| formula | symmetry | system | functional | remark | result |
|---|---|---|---|---|---|
| ordered Mg₀.₇₅Cd₀.₂₅O | Pm3̄m | (111) in-plane biaxial strain of -0.5% | AM05 | - | energy relative to the unstrained cell 0.607 meV/atom; mean in-plane stress, positive in tension -1.618 GPa |
| ordered GaP₀.₅As₀.₅ | Cm | (001) in-plane biaxial strain of +3% | PET-OMAD-S (machine-learned potential) | - | energy relative to the unstrained cell 14.81 meV/atom; mean in-plane stress, positive in tension 3.592 GPa |
| CoNiSi₄ | R3̄m | biaxially strained by +3% in the (0001) plane, cell otherwise fixed | GFN1-xTB (tight binding) | - | energy relative to the unstrained cell 21.32 meV/atom; mean in-plane stress, positive in tension 7.309 GPa |
| PbO | - | sheet, +2.4% uniaxial strain in its plane, at right angles to a shortest lattice vector, other dimensions held | PET-OMAD-S (machine-learned potential) | - | energy relative to the unstrained cell 1.098 meV/atom; uniaxial stress, positive in tension 0.434 N/m |
| ordered Ga₁.₅Al₀.₅O₃ | Cm | biaxially strained by +1% in the (100) plane, cell otherwise fixed | GFN1-xTB (tight binding) | - | energy relative to the unstrained cell 1.817 meV/atom; mean in-plane stress, positive in tension 2.574 GPa |
| Hf2Ti2S4TeSe3 | - | sheet, +0.75% uniaxial strain along a shortest lattice vector | r²SCAN | - | energy relative to the unstrained cell 0.393 meV/atom; uniaxial stress, positive in tension 0.524 N/m |
| CuAu-I ordered In₀.₅Ga₀.₅As | - | biaxially strained by +1.5% in the (001) plane, cell otherwise fixed | vdW-DF-C09 | - | energy relative to the unstrained cell 4.798 meV/atom; mean in-plane stress, positive in tension 1.868 GPa |
| Hf₄ZrW₃C₈ | Cm | (001) in-plane biaxial strain of +2.4% | SevenNet-0 (machine-learned potential) | - | energy relative to the unstrained cell 12.81 meV/atom; mean in-plane stress, positive in tension 7.283 GPa |
| RbSn₂P₃O₁₂ | R3̄ | +0.8% strain applied along the [0001] axis | PBEsol | - | energy relative to the unstrained cell 0.287 meV/atom; uniaxial stress, positive in tension 0.993 GPa |
| Sn₂Ge₅Si₅ | P3m1 | +2% strain applied along the [112̄0] axis | GFN1-xTB (tight binding) | - | energy relative to the unstrained cell 2.130 meV/atom; uniaxial stress, positive in tension 1.424 GPa |
| MnMoN2 | P-6m2 | +2% biaxial strain in the (11-20) plane, other dimensions held | SevenNet-l3i5 (machine-learned potential) | - | energy relative to the unstrained cell 14.83 meV/atom; mean in-plane stress, positive in tension 11.47 GPa |
| ScTaO₄ | Pnc2 | [001] axis strained by +1.6%, remaining dimensions unchanged | PBE | - | energy relative to the unstrained cell 2.326 meV/atom; uniaxial stress, positive in tension 3.838 GPa |
| ordered Sc₀.₆Al₀.₄N | I4/mmm | applied [110]–[001] shear of +3.38% | CHGNet 0.3.0 (machine-learned potential) | - | energy relative to the unstrained cell 2.390 meV/atom; shear stress 2.923 GPa |
| LiFeN | P63mc | +0.75% uniaxial strain along [0001] | MACE-MPA-0 (machine-learned potential) | doubtful: it relaxed to a cell whose proportions differ from the given one's by over 8% | energy relative to the unstrained cell 0.180 meV/atom; uniaxial stress, positive in tension 0.735 GPa |
| Sn₃PbS₂Se₂ | - | atomically thin sheet, -0.75% equibiaxial in-plane strain | SevenNet-l3i5 (machine-learned potential) | - | energy relative to the unstrained cell 0.737 meV/atom; mean in-plane stress, positive in tension -0.345 N/m |
| LaYO₃ | P3m1 | (101̄0) in-plane biaxial strain of +4.5% | r²SCAN | - | energy relative to the unstrained cell 15.15 meV/atom; mean in-plane stress, positive in tension 3.607 GPa |
| Co₃NiCu₂ | Cm | +2% strain applied along the [010] axis | EAM (force field) | - | energy relative to the unstrained cell 2.236 meV/atom; uniaxial stress, positive in tension 2.987 GPa |
| ordered Ga₀.₅Al₀.₅As₀.₅Sb₀.₅ | P3m1 | +1.2% strain applied along the [11̄00] axis | PBE | - | energy relative to the unstrained cell 0.868 meV/atom; uniaxial stress, positive in tension 0.940 GPa |
| EuMnO₂ | R3̄m | (0001) in-plane biaxial strain of +2% | MACE-MPA-0 (machine-learned potential) | not the ground state | energy relative to the unstrained cell 6.307 meV/atom; mean in-plane stress, positive in tension 3.530 GPa |
| β-InSe | P6₃/mmc | (0001) in-plane biaxial strain of -0.8% | LDA | - | energy relative to the unstrained cell 0.959 meV/atom; mean in-plane stress, positive in tension -0.694 GPa |
| AlB₇N₈ | Cm | biaxially strained by +3% in the (001) plane, cell otherwise fixed | PBE | - | energy relative to the unstrained cell 29.37 meV/atom; mean in-plane stress, positive in tension 23.03 GPa |
| Na₃VO₄ | I4̄2m | (001) in-plane biaxial strain of +2.4% | PBE | - | energy relative to the unstrained cell 2.588 meV/atom; mean in-plane stress, positive in tension 1.087 GPa |
| KNb₄O₅F | P4/mmm | applied [100]–[001] shear of +1.8% | PET-OMat-S (machine-learned potential) | - | energy relative to the unstrained cell 0.725 meV/atom; shear stress 0.983 GPa |
| ZrPtS4 | P2/m | +4.5% shear strain between [010] and [001] | vdW-DF-cx | - | energy relative to the unstrained cell 4.775 meV/atom; shear stress 1.746 GPa |